compound & symmetry & theory & remark & E$_{form}$ [eV/atom] \\
\hline
CrFeAs$_2$ & No. 164 & LDA & doubtful: it includes the strain energy of another functional's geometry & -0.13 \\
calcite-type titanium borate & - & r2SCAN & - & -2.87 \\